PBEsol on HSE06 geometries run on zircon-type hafnium orthosilicate, Cu dopant on a Hf site (Cu_{Hf}), charge +1, spin 2, about C1 symmetry, nucleus: O with 1 Si at 1.63 Å, 1 Cu at 1.97 Å and 1 Hf at 2.28 Å, 1.97 Å from the atom with the most spin (remark: a lower, rearranged state exists) finished: ¹⁷O Fermi contact term = -15.7 MHz, ¹⁷O anisotropic HFCC A_aniso (A∥ = A_iso + 2A_aniso) = -5.16 MHz, ∫(ρ↑ − ρ↓) dV over the atom's Voronoi cell = 0.154 electrons
r2SCAN+rVV10 with HSE06 band edges run on monoclinic arsenic(III) selenide [P2₁/c, No. 14], Li interstitial (Liᵢ), at the chemical-potential limit giving the lowest formation energy, Δμ(Li) = -2.1 eV (elemental reference) (remark: a lower state may be missing; not checked against measurements) finished: formation energy E_f of the defect with charge +1 for a Fermi level at the top of the valence band = -0.58 eV, formation energy with the Fermi level at midgap = 0.42 eV
HSE06 run on zirconium orthosilicate [I4₁/amd, No. 141], N–N complex (N_{O}–N_{O}), charge +1, spin 1/2, about C1 symmetry, nucleus: O with 1 Si at 1.61 Å and 2 Zr at 2.15 to 2.31 Å, 2.83 Å from the atom with the most spin (remark: a lower, rearranged state exists) finished: ¹⁷O Fermi contact term = -3.53 MHz, ¹⁷O anisotropic HFCC A_aniso (A∥ = A_iso + 2A_aniso) = -2.73 MHz, electric quadrupole interaction constant eQV_zz/h of O-17 = -2.79 MHz, nuclear quadrupole coupling asymmetry η = 0.88, ∫(ρ↑ − ρ↓) dV over the atom's Voronoi cell = 0.014 electrons, s contribution to the site's PAW-sphere spin magnetisation = 0.001 electrons
DD-PBE0 on HSE06 geometries run on α-aluminium oxide, Si–La complex (Si_{Al}–La_{Al}), charge state 0, total spin 1/2, approximate point group C1 (remark: this charge is never the stable one) finished: total spin population on the Al atoms = 0.03 electrons, total spin population on the La atoms = 0.03 electrons, total spin population on the O atoms = 0.43 electrons, total spin population on the Si atoms = 0.51 electrons
r2SCAN+rVV10//rev-vdW-DF2 run on the reaction Si3H8* → SiH3SiH2* + SiH3* on Co/Si-terminated CoSi(100) precovered with 1.3 iPr-amd per nm², 1.56 nm² cell, iPr-amd: N,N'-diisopropylacetamidinate (remark: the same calculation in rev-vdW-DF2 missed its lab check on clean surfaces' barriers; the slab's lower magnetic state isn't used) finished: Ea,rev (from separately adsorbed products) = 1.42 eV, transition-state energy referenced to the vapor-phase reactant = -3.25 eV
r2SCAN on r2SCAN+rVV10 geometries run on pristine Cu₂O(111), C atom (in CH3; bonded to 3 H, and to O of the surface; one of 2 alike) of reacted AlMe3 (split into CH3Al (on O), CH3 (on O) and CH3CuO (with CuO from the slab, with no bond to the surface)), surface concentration Γ = 0.81 nm⁻² (remark: another termination may be more stable; the surface is metastable, as it has a lower form; includes a rearrangement of the slab; other products may be lower) finished: ground-state Bader charge of C = 0.52 e, spread of the C 1s initial-state shifts across like atoms (highest minus lowest) = 0.17 eV
r2SCAN on HSE06 geometries run on MgO [Fm-3m], Li on Mg's site, charge +1, spin 1, about Cs symmetry, nucleus: O with 5 Mg at 2.12 to 2.23 Å and 1 Li at 2.31 Å, with the most spin, mean of 2 alike (remark: HSE06, which gave the structure, may spread the hole too far; in a test radical the isotropic part was over 25% off the all-electron value) finished: ¹⁷O Fermi contact term = -26.3 MHz, ¹⁷O anisotropic HFCC A_aniso (A∥ = A_iso + 2A_aniso) = -30.8 MHz
HSE06 on r2SCAN geometries run on hydroxylated monoclinic HfO2(001), with 7.6 bridging OH per nm², then modified (added HF: 0.9 per nm²), recoil ejection of HfF from the surface, kick along the outward normal to the group HfF as a whole, which has 6 Hf-O bonds to the surface and whose Hf lies 1.90 Å below the highest atom, 1.06 nm² cell at 0 K (remark: not checked against measurements) finished: E_removal (neutral HfF to infinite separation, unrelaxed) = 20.79 eV
r2SCAN run on molybdenum monocarbide (112̄0) surface [P6̄m2, No. 187], WC prototype, 16.0 Å slab optimized with 1×1 periodicity, cut across a 1.46 Å interplanar gap, each side ending in Mo and C, C site 0.08 Å beneath the top surface atom finished: outward displacement from the ideal bulk position = -0.18 Å, lateral displacement relative to the bulk-terminated position = 0.16 Å, Bader effective charge Q = -1.13 e, closest C-Mo contact = 2.024 Å
PW6B95-D3(BJ)//ωB97X-D3(BJ) run on pre-reaction complex of the gas-phase oxidative addition Rh(Me-amd)(CO)₂ + CH₃OH → RhH(Me-amd)(CH₃O)(CO)₂, singlet; Me-amd: N,N'-dimethylacetamidinate (remark: not checked against measurements) finished: enthalpy relative to the separated reactants at 298 K = -21.7 kJ/mol
HSE06 ΔSCF on r2SCAN+rVV10 geometries run on bare β-Si3N4(0001), N atom (in C8H21N2Si; bonded to 2 C and Si, and to Si of the surface) of reacted SiH2(NEt2)2 (split into C8H21N2Si (on N and Si) and H (on Si)), coverage 0.67 per nm² (remark: not checked against measurements; the surface is metastable, as it has a lower form; other products may be lower) finished: N 1s CLS vs. N bonded to 2 C and Si in gaseous SiH2[N(C2H5)2]2 = 2.42 eV
PBEsol ΔSCF on r2SCAN+rVV10 geometries run on clean (001) face of TiSi₂ in the C54 structure, C atom (bonded to N and 3 C; one of 2 alike) of intact adsorbed SiH2(NHtBu)2, surface concentration Γ = 0.64 nm⁻² (remark: its lab check passed, but had no case like this; the thin slab distorts; the surface is metastable, as it has a lower form; at best metastable, as a reacted form is lower; the hole is probably overscreened in this small cell) finished: binding energy of the C 1s photoemission line (zero at the Fermi level, calibrated using one measured line) = 286.91 eV
PBEsol ΔSCF on r2SCAN geometries run on (010)-oriented monoclinic ZrO₂ between two (001)-oriented TiN electrodes with O added at an areal density of 5.5 nm⁻², N atom (bonded to 1 B at 1.44 Å and 5 Ti at 2.12 to 2.43 Å; bonded to the added B; in the electrode's outer plane) at interstitial B (1.2 Å outside the electrode's outer plane) in a stack (remark: atoms' shifts narrowly missed their lab check; one small model of the interface; includes a wider rearrangement of the stack) finished: N 1s CEBE (zero at EF, scale calibrated to one measured line) = 397.24 eV, shift in the nitrogen 1s binding energy from its average in the interior of the electrode in the structure without the defect = -0.16 eV, nitrogen 1s chemical shift excluding final-state screening, referred to the average photoemission line inside the electrode when the defect is not present = -0.54 eV, N 1s BE shift due to core-hole screening, relative to the mean line inside the electrode with the defect absent = 0.38 eV
r2SCAN run on O vacancy with added H near the Al₂SiO₅/GaN(0001) interface, depth 1.1 Å in a-Al₂SiO₅ from interface 2 with the N face (0001̄) of GaN (remark: one site in one model; the passivant doesn't stay bonded at the defect; its depth differs with its charge; this method missed its lab check) finished: N-H bond distance, charge state +3 = 1.017 Å, harmonic wavenumber of the N-H stretching vibration for charge state +3 = 3475 cm-1, anharmonic N-H stretch vibration wavenumber, q = +3 = 3328 cm-1, harmonic N–deuterium stretch wavenumber, q = +3 = 2539 cm-1, anharmonic ν(N-D), q = +3 = 2460 cm-1
optB88-vdW//rev-vdW-DF2 run on reaction Mo(CO)₆(gas) + 6 SiH₂I₂(gas) ⟶ MoSi₂(solid) + 4 SiHI₃(gas) + 6 CO(gas) + 4 H₂(gas) (remark: this method missed its lab check, putting depositions too far uphill) finished: reaction energy (electronic) = 3.62 eV, reaction free energy at 200 °C with each gas at 1 bar = -0.89 eV, reaction free energy at 300 °C with each gas at 1 bar = -1.74 eV, reaction free energy at 400 °C with each gas at 1 bar = -2.58 eV
r2SCAN ΔSCF on r2SCAN+rVV10 geometries run on bare Ir(111), C atom (bonded to 3 H and C) of intact adsorbed (1,5-cyclooctadiene)(ethylcyclopentadienyl)iridium, coverage 0.63 per nm² (remark: not checked against measurements; partly dissociated, with a bond stretched by over 18%; a charge-transfer final state, so the main line may lie higher) finished: core-level C 1s binding-energy shift (relative to C bonded to 3 H and C in gaseous Ir(EtCp)(cod), after adding the adsorbate-free surface's work function) = -0.17 eV, final-state (screening) part of the C 1s shift (relative to C bonded to 3 H and C in gaseous Ir(EtCp)(cod), after adding the adsorbate-free surface's work function) = -1.43 eV
optB88-vdW on rev-vdW-DF2 geometries run on Al(111) (clean surface), ordered monolayer of the phosphonic acid C12H27O3P (R-PO(OH)2 → RPO3H* + ½ H2, R = dodecyl), 4.15 molecules per square nanometre, with 2 in the computational cell (remark: not checked against measurements; a thicker slab binds a little more weakly) finished: average reaction energy per adsorbate (uncoated surface and gas as reference, negative = favourable) = -3.98 eV
HSE06 run on wurtzite AlN [P63mc], Y on Al's site, charge +1, spin 1/2, about Cs symmetry, nucleus: Y with 5 N at 2.14 to 2.84 Å, part of the defect, 2.21 Å from the atom with the most spin finished: ∫(ρ↑ − ρ↓) dV over the atom's Voronoi cell = 0.053 electrons, s contribution to the site's PAW-sphere spin magnetisation = 0.001 electrons, atomic p spin population ρp (PAW sphere) = 0.066 electrons, d-projected spin magnetization within the atom's PAW sphere = 0.065 electrons, f-orbital spin population in the atom's PAW sphere = 0.007 electrons
PBEsol on rescaled r2SCAN geometries run on one chlorine atom introduced into the amorphous Ru₃₇Ta₃₇N₂₆ structure, in one cell, at the highest saddle of the easiest endless path, with nearby atoms Ru 2.23, Ru 2.26, Ta 2.37, Ta 2.40, Ru 2.48, Ta 2.90 Å away, without zero-point energy (remark: not checked against measurements; a most stable site has a host atom moved to another place, and a lower one may have been missed; an unconverged hop may be higher; for H in metallic glasses such barriers are mostly above the measured ones; a learned potential made the glass) finished: diffusion activation energy ED = 3.15 eV
r2SCAN run on reduced-density amorphous InGaZnO₄ (ρ = 5.53 g cm⁻³), metal atom (of those within 4 Å) whose 1s level changes most at interstitial H (charge +1) (remark: such values missed their lab check; a learned potential made the glass; some sites include a lasting rearrangement of the glass) finished: average absolute value of e²qQ/h (C_Q) for ⁷¹Ga at 12 such sites occupied by gallium = 18.5 MHz, absolute ⁷¹Ga C_Q (lowest of 12 sites where that metal is Ga) = 8.9 MHz, highest gallium-71 quadrupolar coupling magnitude C_Q across 12 sites where the atom is gallium = 29.0 MHz, 1σ dispersion of the absolute quadrupole coupling constant C_Q of gallium-71 over 12 sites occupied by gallium = 5.1 MHz, mean magnitude of the ⁷¹Ga quadrupole coupling constant C_Q over the 9 sites bonded to 4 O = 17.5 MHz, mean magnitude of the ⁷¹Ga quadrupole coupling constant C_Q over the 3 sites bonded to 5 O = 21.5 MHz
r2SCAN+rVV10 run on W(110) surface, no adsorbates or surface termination groups, reaction Me* → CH2* + H* (ligand's decomposition on a metal; following CH4 → Me* + H), in-plane supercell area 1.13 nm² finished: transition-state interatomic distance of the C–H bond broken in the reaction = 1.57 Å, lower bound on the magnitude of the imaginary frequency at the transition state = 1106 cm-1
PBEsol run on bare (110)-oriented Mo, band of the C-H stretch of CH bonded to two C and O (one mode per cell) at the reacting site after the step AlMe2(OiPr) → AlMe(OiPr)* + Me*, 1.1 nm² per periodic cell (remark: the product may have lower forms) finished: average length of the bonds undergoing the stretching vibration = 1.131 Å
HSE06 run on gallium(III) nitride, Sn–Mn complex (Sn_{Ga}–Mn_{Ga}), charge +1, spin 2, about C1 symmetry, nucleus: Ga with 4 N at 1.92 to 1.96 Å, 3.26 Å from the atom with the most spin (remark: the isotropic part lacks core polarization) finished: gallium-69 hyperfine parameter along the principal axis of weakest coupling = 15.9 MHz, gallium-69 hyperfine parameter along the principal axis of second-strongest coupling = 16.6 MHz, ⁶⁹Ga A-tensor eigenvalue of largest magnitude = 19.6 MHz
PBEsol on r2SCAN+rVV10 geometries run on short-circuited metal-insulator-metal stack (metal: Mo(110), insulator: wurtzite Al₀.₆₇Sc₀.₃₃N(0001)), 8 cation planes thick, ordered alloy with zigzag chains of the rarer cation, bcc Mo strained to fit the film, single domain, with In in place of all the outermost cations at its top interface, polarized away from the top interface (remark: the same calculation in HSE06 missed its lab check; an interface reacted) finished: Schottky barrier for electrons ΦBn (P away from the contact) = 1.18 eV, electron barrier height for polarization directed toward the interface = 1.09 eV, hole Schottky barrier height with polarization pointing away from the interface = 1.53 eV, hole SBH at the interface on the head side of the polarization vector = 1.62 eV